Ni3GaBi2 (R-3m), (01-18) slab, treated as non-magnetic by DFT (r2SCAN) -> WF 4.33 eV
ThBe2 (P6/mmm), (10-11) surface by DFT (r2SCAN) -> WF 3.50 eV
YPt3S4 (Pm-3n), (3 1 0) slab by r2SCAN+rVV10 -> WF 4.99 eV
LaIn3 (Pm-3m), (110) surface by DFT (r2SCAN) -> WF 3.73 eV
BaPd2Ge2 (I4/mmm), (0 0 1) slab by DFT (r2SCAN) -> WF 1.35 eV
BaCaSb (I4/mmm), (0 0 1) slab by DFT-PBE -> WF 1.76 eV
WC (Fm-3m), (1 0 0) slab by r2SCAN+rVV10 -> WF 4.52 eV; vs experimental value: WC (P-6m2): work function = 3.6 eV (Richardson constant 2.7 A/cm2K2)
B2 ScCu (Pm-3m), (1 1 0) slab by DFT (r2SCAN) -> WF 3.60 eV
B2 RhBe, (2 1 0) slab by DFT (r2SCAN) -> WF 4.56 eV
SrNi2Ge2 (I4/mmm), (1 0 1) slab, treated as non-magnetic by r2SCAN+rVV10 -> WF 4.43 eV
PtBe (P6_3/mmc), (10-12) slab by DFT-PBE -> WF 4.90 eV
BaPb3 (Pm-3m), (1 1 0) slab by r2SCAN+rVV10 -> WF 3.32 eV
B2 PdBe, (1 0 0) slab by DFT (r2SCAN) -> WF 4.40 eV
LaMgSi (I4/mmm), (0 0 1) slab by DFT (r2SCAN) -> WF 2.51 eV
B2 YIr (Pm-3m), (1 1 1) slab by DFT-PBE -> WF 3.49 eV
LuTi2Ge (Cmcm), (0 1 0) slab by DFT (r2SCAN) -> WF 2.80 eV
B2 LiMg (Pm-3m), (310) surface by r2SCAN+rVV10 -> WF 3.32 eV
CsCl-type IrGa (Pm-3m), (1 1 0) slab by DFT (r2SCAN) -> WF 5.05 eV
YPtP (P-6m2), (0001) slab by DFT (r2SCAN) -> WF 2.31 eV
CsIrGe (P4/nmm), (0 0 1) slab by DFT-PBE -> WF 1.60 eV
LaPt (Cmcm), (0 1 0) slab by r2SCAN+rVV10 -> WF 2.59 eV
AcCuC (C2/m), (2 0 1) slab by DFT (r2SCAN) -> WF 2.53 eV
LiTiPtAl (F-43m), (1 1 0) slab by r2SCAN+rVV10 -> WF 3.58 eV
LaBi (Fm-3m), (100) surface by DFT-PBE -> WF 3.75 eV
NaSrPd4 (Cmmm), (1 3 0) slab by DFT (LDA) -> WF 3.16 eV
Ba2Pt2Cd (Immm), (0 0 1) slab by DFT-PBE -> WF 1.96 eV
HfNi2Si2 (I4/mmm), (103) surface, no spin by DFT (r2SCAN) -> WF 4.50 eV
ordered Cs0.5Li1.5Pt3 (P-62m), (0001) slab by DFT (r2SCAN) -> WF 1.04 eV
Mo4ZnB4 (P-4m2), (0 0 1) slab by r2SCAN+rVV10 -> WF 3.65 eV
BaThRu4B4 (F222), (101) surface by DFT (r2SCAN) -> WF 3.23 eV
BaPt3 (R-3m), (0001) surface by DFT (r2SCAN) -> WF 1.56 eV
D023 ZrAl3 (I4/mmm), (114) surface by DFT (r2SCAN) -> WF 4.26 eV; vs experimental value: ZrAl3 (phase not stated): work function = 3.31 eV (1400 K, approximate)